{"formula": "InGaZnO4:Al (R3m) at a doping concentration of 4.9×10²⁰ cm⁻³ (4% of Zn replaced)", "case": "crystalline, separate Ga and Zn layers, periodic dopants (q = 0), undoped r2SCAN cell, w/o SOC", "xc": "r2SCAN meta-GGA", "remark": "the same calculation in HSE06 missed its lab check", "optical band gap widening of the undoped host with the same number of electrons in the rigid-band model [eV]": 0.794, "rigid-band conductivity effective mass of the pure host at the same free-electron density [m_e]": 0.354, "unscreened plasma frequency ħω_p (rigid-band model of the undoped host, same electron density) [eV]": 1.38}
{"formula": "the gas-phase ligand exchange WCl5 + Si2H6 → WHCl4 + SiH3SiH2Cl", "xc": "ωB97X-D3(BJ)", "interatomic distance R(W-H) of the newly created bond in the first product [Å]": 1.68, "Mayer bond order between the newly bonded W and H atoms in the first product": 0.93, "charge on W in the first product from Hirshfeld population analysis [e]": 0.49, "Si–Cl internuclear separation for the new bond in the second-listed product [Å]": 2.06, "Mayer bond order of the new Si-Cl bond in the second product": 1.11, "Hirshfeld charge q(Si) at the reaction site of product 2 [e]": 0.25}
{"formula": "amorphous SiO2 with a surface Si-CH3 density of 4.1 nm⁻²", "case": "C atom (in a molecule with no bond to the surface; bonded to 3 H and N; one of 8 alike) of intact adsorbed Sn(NMe2)4, θ = 0.69 nm⁻²", "xc": "r²SCAN+rVV10", "remark": "one small patch, and a learned potential made the glass", "minimum bond distance r_min(C–H) [Å]": 1.09, "length of the longest carbon–hydrogen bond [Å]": 1.10, "interatomic distance between bonded C and N atoms [Å]": 1.44, "vertical distance above the highest heavy atom of the adsorbate-free surface [Å]": 4.3}
{"formula": "Mo deposition reaction MoO2F2(g) + 3/2 HCHO(g) → Mo(s) + 3/2 CO2(g) + 1/2 H2O(g) + 2 HF(g)", "xc": "RPBE//rev-vdW-DF2", "remark": "this method missed its lab check, putting depositions too far uphill", "ΔE_rxn (electronic) [eV]": 0.19, "reaction free energy at 200 °C with each gas at 1 bar [eV]": -0.50, "reaction free energy at 300 °C with each gas at 1 bar [eV]": -0.66, "reaction free energy at 400 °C with each gas at 1 bar [eV]": -0.83}
{"formula": "alpha-Al2O3", "case": "bromine at an interstitial site, minimum-energy geometry along the jump path", "xc": "r2SCAN meta-GGA", "remark": "not checked against measurements", "lowest eigenvalue of the elastic dipole tensor in charge state -1, with the Fermi level at the VBM (positive for lattice expansion) [eV]": 28.0, "middle principal elastic dipole moment at charge -1, Fermi level at VBM (sign convention: positive expands the crystal) [eV]": 45.6, "maximum principal elastic dipole, charge -1, EF − E_VBM = 0 (positive for expansion) [eV]": 61.8}
{"formula": "Gd-doped layered hexagonal Ga0.75Sc0.25N (4.17% of cation sites, layers held flat)", "case": "unstressed, disorder represented by a single Ga34Sc12Gd2N48 quasirandom cell", "xc": "r²SCAN+rVV10", "effective coordination number of gallium": 3.9, "mean bond length of gallium atoms [Å]": 1.989, "effective coordination number of scandium": 4.6, "mean bond length of scandium atoms [Å]": 2.123, "effective coordination number of gadolinium": 4.8, "mean bond length of gadolinium atoms [Å]": 2.258}
{"formula": "W(110)/m-HfO2(010)/W(110) (+5.6 O/nm²)", "case": "added O atom (bonded to 5 W at 1.96 to 2.32 Å; 3.5 Å into the electrode from the electrode's outer plane) at interstitial O (3.5 Å into the electrode from the electrode's outer plane) in a stack", "xc": "r²SCAN ΔSCF", "remark": "atoms' shifts narrowly missed their lab check; one small model of the interface; the shift's zero is unsure by a few tenths of an eV; includes this model's interface dipole", "ΔBE(O 1s) vs. the defect-free m-HfO2(010) mean at 3–5.5 Å from the metal [eV]": 1.16}
{"formula": "[Ga(C2H3N)(H2O)5]3+ in water", "case": "octahedral, singlet, ligand bound by 1 N; ligand, in any protonation state: acetonitrile", "xc": "B3LYP-D4/C-PCM with no outer waters", "Ga–ligand bond length (N donor) [Å]": 1.999, "minimum Ga–O(H2O) bond distance [Å]": 1.999, "longest Ga–water bond distance [Å]": 2.009}
{"formula": "a-InGaZnO (In:Ga:Zn = 5:1:3)", "case": "O atom (neighbours Zn at 2.03 Å (which has 4 O), Zn at 2.06 Å (4 O), In at 2.24 Å (5 O), In at 2.26 Å (5 O); 2.94 Å from the defect) at an O vacancy (charge +1; the missing O was bonded to 4 In; nearest metals In at 2.0 Å, In at 2.0 Å, In at 2.3 Å, In at 3.6 Å and In at 3.7 Å)", "xc": "LAK on r²SCAN geometries", "remark": "a learned potential made the glass; it may ionize in a larger cell; this form is never the stable one in HSE06", "s-projected atomic spin population (PAW sphere) [electrons]": 0.004, "α minus β p-electron population in the atom's PAW sphere [electrons]": 0.039}
{"formula": "free-standing (001) slab of polar orthorhombic (Pca21) Hf0.5Zr0.5O2 with 6 cation layers", "case": "after uptake of 2 HCl on each of the two surfaces of a 26 Å² cell, polar axis [001], Hf and Zr occupying alternate planes, face polarity assigned from the original cut", "xc": "r²SCAN+rVV10", "remark": "not checked against measurements; the film left that phase as it relaxed, and what it became depends on the search", "surface excess stress per side of the slab, parallel to the 5.04 Å cell axis (negative if compressive) [N/m]": -2.14, "half the slab's total excess 2D stress perpendicular to the 5.04 Å lattice vector (tensile positive) [N/m]": -1.95, "magnitude of the excess shear force per unit length per face along the 5.04 Å cell edge [N/m]": 0.01}
{"formula": "Sc(CH3)I2* + H* → ScI2* + CH4* on Al3Sc(111) (Al/Sc termination)", "xc": "harmonic transition-state theory on r²SCAN+rVV10//rev-vdW-DF2", "remark": "the same calculation in rev-vdW-DF2 missed its lab check on barriers; the saddle is only one stage's, and another may be higher; DFT didn't follow the whole path", "lg(kf/s⁻¹) at 200 °C, site-normalised, unit coverages": 3.6, "lg(kf/s⁻¹) at 300 °C, site-normalised, unit coverages": 5.2, "lg(kf/s⁻¹) at 400 °C, site-normalised, unit coverages": 6.4, "log10 of the backward rate constant in site⁻¹ s⁻¹ at 300 °C and unit coverages": 6.1}
{"formula": "Si28B24N54C8H10 model of amorphous SiBCN with 8 at.% hydrogen", "case": "reaction B-C + HF → B-F + H-C of one molecule with one B-C bond, at one 1.61 Å bond picked as typical, with the attacked B bonded to 2 N and 1 C, and the leaving C to 1 B and 3 Si at angles of 102°, 110° and 132° to the bond, at the transition state", "xc": "r²SCAN+rVV10", "remark": "the glass is a bond-switching model", "imaginary normal-mode frequency with the remainder of the glass matrix immobilized [cm⁻¹]": 818, "distance of the departing carbon atom from the attacked boron atom [Å]": 1.88, "interatomic distance from the attacked B center to the F of the reacting molecule [Å]": 1.87, "separation between the incoming molecule's F and the transferred H [Å]": 1.24, "C(leaving)–H(transferred) distance [Å]": 1.30}